Computed values

MgRuSn4 in I4/mcm, (001) facet, half a plane of Mg termination above 2 Sn; DFT (r2SCAN); γ_surf: 0.76 J/m^2
Pt6B in C2/c, (110) facet, Pt termination above B, Pt and Pt; DFT (r2SCAN); workfunction: 5.43 eV
cubic yttria, H_i-Ge_Y associate; hybrid DFT (HSE06); binding energy for Fermi level at the host's own trapped hole's level (positive means attraction): 0.31 eV; binding energy for EF = Ev + Eg/2 (positive means attraction): 0.31 eV; binding energy for neutral defects (positive means attraction): 3.28 eV
BaNiO2 in Cmcm, interstitial Ni, in the growth that favours it most; r2SCAN with HSE06 band edges; midgap formation energy: 2.68 eV